NaK2H3Cl6 (space group C2/m, no. 12); DFT (PBEsol) (remark: doubtful); hole mass (harmonic mean over directions) 1.718 m_e
MgSc3In (space group Cmcm), (110) surface, 9.1 Å film; DFT (PBEsol); work function 3.4 eV
Y2PdGa intermetallic (space group Fm-3m, no. 225); DFT (r2SCAN); lattice constant a 7.088 Å
Ir2Al3 (space group P-3m1), neutral Kr interstitial, 45-atom cell; OFR2; density of states within about 0.4 eV of the Fermi level 0.377 states/eV per atom
YWC2 (space group Pnma), (110) surface, 7.2 Å film; DFT (LDA); density of states within about 0.2 eV of the Fermi level 0.424 states/eV per atom
Li3SrTa4O12 (lithium strontium tantalum oxide) (space group Im-3, no. 204), Au substituting for Li (AuLi), on 1 of 6 sublattice sites; hybrid DFT (HSE06); substitution energy 5.4 eV
PrTlTe2 (praseodymium thallium telluride) (space group R-3m, no. 166); DFT (PBEsol); net moment 0.5 μB/atom
Cu2ZrTe3 (space group C2/m); DFT (r2SCAN) (remark: doubtful: the gap is so narrow that the bands may be crossed or inverted); calculated smallest direct gap 0.250 eV